Formula & Space group & Functional & ΔH$_{f}$ [eV per atom] \\
\hline
Ta$_{11}$O$_{2}$ & P1 & r²SCAN & -0.61 \\
K$_{2}$PaPuSe$_{4}$ & P2/m & r2SCAN+rVV10 & -1.71 \\
Dy-211 (BaDy$_{2}$CuO$_{5}$) & - & r²SCAN & -3.02 \\
CsRb2InP2 & Ibam & r2SCAN+rVV10 & -0.50 \\
K$_{3}$NbO$_{2}$S$_{2}$ & Fmm2 & r2SCAN+rVV10 & -1.95 \\
Ga(SH)S & Pna2$_{1}$ & r²SCAN & -0.56 \\
LuPtIn & P-62m & r²SCAN & -1.09 \\
La$_{4}$S$_{2}$Br$_{3}$ & P-3m1 & r2SCAN+rVV10 & -2.15 \\
LaMgPdGa$_{2}$ & Imm2 & r²SCAN & -0.70 \\
Ce$_{2}$PaUN$_{4}$ & P2/m & r²SCAN & -1.70 \\
Ba5MgZn4 & P4/mmm & r²SCAN & -0.14 \\
C$_{17}$H$_{13}$FO$_{2}$ & P-1 & r2SCAN+rVV10 & -0.17 \\
Sr$_{2}$MnN$_{3}$ & Cmce & r²SCAN & -0.92 \\
LiAgInF$_{6}$ & P4$_{2}$nm & r²SCAN & -2.36 \\
Ca$_{10}$InNb$_{5}$O$_{24}$ & P1 & r²SCAN & -3.15 \\
CsNaNbCl$_{6}$ & P-31c & r2SCAN+rVV10 & -1.89 \\